Compound & Space group & System & Theory & Remark & Result \\
\hline
SrCaGe & P4/nmm & (100) surface, 17.1 Å film & r²SCAN & - & IP 2.88 eV \\
tetragonal PdKCsH$_{4}$ & I$\bar{4}$m2 & - & PET-MAD-S 1.6 (machine-learned potential) & - & bulk modulus K 14 GPa \\
cubic GaCoFeSi (110) surface & F$\bar{4}$3m & 7.9 Å thick & PBEsol & - & DOS near E$_{F}$ (about ±0.2 eV) 0.736 states/eV per atom \\
trigonal Ga$_{4}$NP$_{2}$As (11$\bar{2}$0) surface & P3m1 & 7.4 Å thick & HSE06 & - & calculated lowest direct bandgap 1.895 eV \\
La2Ru3RhGe4 & P-4m2 & neutral La interstitial, 30-atom cell & HSE06 & - & DOS near E$_{F}$ (about ±0.4 eV) 0.309 states/eV per atom \\
orthorhombic CuNiYLa & Amm2 & - & LDA & - & DOS near E$_{F}$ (about ±0.4 eV) 0.861 states/eV per atom \\
rhombohedral Sn$_{2}$Ge$_{3}$Se$_{2}$Te$_{3}$ (11$\bar{2}$0) surface & R3m & 8.3 Å thick & HSE06 & - & electron affinity 3.91 eV \\
MoNi2 & I4/mmm & - & PBEsol & - & calculated bandgap energy 0.00 eV \\
tetragonal CoTa$_{2}$ & I4/mcm & Co-site Mo, 1 out of 8 & HSE06 & - & energy of substitution 1.71 eV \\
cubic Zn$_{3}$Ti$_{3}$N & Fd$\bar{3}$m & Zn-site Mn (12-fold site), 1 out of 12 & HISS & - & DOS near E$_{F}$ (about ±0.4 eV) 0.286 states/eV per atom; DOS spin polarization near E$_{F}$ 10.07 %; total magnetization of the cell 6.348 Bohr magnetons; largest local spin magnetic moment μ$_{spin}$ 4.144 Bohr magnetons \\
tetragonal In$_{2}$ZnNiRh$_{4}$ & P4/mmm & neutral In on the Zn site, 32-atom supercell & PBEsol & - & DOS near E$_{F}$ (about ±0.4 eV) 0.723 states/eV per atom; DOS spin polarization near E$_{F}$ -36.33 %; total magnetization of the cell 6.991 Bohr magnetons; largest local spin magnetic moment μ$_{spin}$ 0.857 Bohr magnetons \\
Cs4RuO4 & I4/m & Br substituting for O, 1 in 16 & Hartree-Fock & not the ground state & total magnetization of the cell 7 Bohr magnetons; largest local spin magnetic moment μ$_{spin}$ 1.448 Bohr magnetons \\
Sr2Cu4Ga3Sn & P-4m2 & - & PET-OMAD-S (machine-learned potential) & doubtful: the cell is unstable against strain in DFT & G$_{VRH}$ 20.12 GPa; Hill-averaged Young's modulus 54.81 GPa; elastic modulus C$_{11}$ 114.9 GPa; elastic modulus C$_{12}$ 23.97 GPa; elastic modulus C$_{13}$ 55.31 GPa; elastic modulus C$_{33}$ 97.28 GPa \\
Ca3RhCu & Pmmn & - & PET-OMat-S (machine-learned potential) & - & bulk modulus K 37 GPa \\
orthorhombic Hg$_{2}$CdS$_{3}$ (100) surface & Imm2 & 10.4 Å thick & HSE06 & - & electron affinity 4.55 eV \\
trigonal Mo$_{3}$NbS$_{2}$Se$_{6}$ & P3m1 & neutral S monovacancy (site 1 of 2), 36-atom supercell & GFN1-xTB (tight binding) & doubtful: it relaxed to a cell whose proportions differ from the given one's by over 8% & DOS near E$_{F}$ (about ±0.4 eV) 0.416 states/eV per atom \\
Pb3Cd3S5Se & P1 & neutral Cd-on-Pb antisite (site 2 of 3), 24-atom cell & HSE06 & - & calculated largest eigenvalue gap in the neighborhood of the Fermi level 1.662 eV; calculated HOMO-LUMO energy gap ΔE$_{HL}$ 1.662 eV \\
MgTi & P4/nmm & (101) surface, 13.7 Å film & HSE06 & - & vacuum work function 3.58 eV \\
zircon-type CrNdO$_{4}$ (110) surface & - & 5.1 Å thick & HSE06 & - & total magnetic moment per atom 0.67 μB/atom \\
rhombohedral MoCu$_{2}$Cl$_{6}$ & R$\bar{3}$ & 2D sheet, 1-layer slab & r2SCAN+D3(BJ) & - & vacuum work function 6.04 eV \\
monoclinic Sn$_{3}$Ni$_{3}$Au & Cm & - & PBEsol & - & calculated bandgap energy 0.00 eV \\
BaSn2O3 & C2/c & - & HSE06 & - & cell parameter a 5.721 angstrom; unit-cell parameter b 10.83 angstrom; lattice constant c 8.144 angstrom; volumetric mass density 5.564 g/cm^3; mean distance to the closest neighbouring atom 2.157 angstrom; conventional unit cell angle β 90.76 deg \\
Y3AgGa12 & P4/mmm & - & r2SCAN+SOC & - & DOS near E$_{F}$ (about ±0.4 eV) 0.316 states/eV per atom \\
trigonal In$_{3}$SbTe$_{2}$ (10$\bar{1}$0) surface & P$\bar{3}$m1 & 11.2 Å thick & PBEsol & - & vacuum work function 4.41 eV \\
cubic ZnCu$_{2}$O$_{4}$ & Fd$\bar{3}$m & - & HSE06 & - & largest local spin magnetic moment μ$_{spin}$ 1.005 Bohr magnetons \\
triclinic Pt$_{3}$Co$_{3}$Re$_{2}$MnV$_{3}$ & P$\bar{1}$ & - & MACE-MPA-0 (machine-learned potential) & - & E$_{form}$ -0.28 eV per atom \\
monoclinic Al$_{2}$InSb$_{3}$ (010) surface & Cc & 20.0 Å thick & HSE06 & - & calculated lowest direct bandgap 1.472 eV \\
monoclinic Ni$_{6}$Pt$_{2}$Fe & C2/m & - & HSE06 & doubtful: the cells may be in different spin or electronic states, so their differences needn't come from the stated change & DOS near E$_{F}$ (about ±0.2 eV) 0.375 states/eV per atom; DOS spin polarization near E$_{F}$ -32.60 %; largest local spin magnetic moment μ$_{spin}$ 3.468 Bohr magnetons \\
monoclinic CdBa$_{2}$B$_{2}$O$_{6}$ (100) surface & C2/m & 4.2 Å thick & HSE06 & - & calculated bandgap energy 3.46 eV \\
Be12Au & I4/mmm & Pd substituting for Au, 1 in 4 & N12 & - & DOS near E$_{F}$ (about ±0.4 eV) 0.214 states/eV per atom \\
tetragonal Cu$_{2}$TiZrSi$_{4}$ & P4mm & neutral Si monovacancy (next to 4 Si, 2 Ti and 2 Zr), 32-atom supercell & PBEsol & - & DOS near E$_{F}$ (about ±0.4 eV) 0.442 states/eV per atom \\
monoclinic GaIn$_{4}$P$_{2}$As$_{3}$ (100) surface & C2 & 14.0 Å thick & r²SCAN & - & mean distance to the closest neighbouring atom 2.524 angstrom; geometric slab thickness excluding atomic radii 13.26 angstrom; smallest interatomic separation 2.390 angstrom \\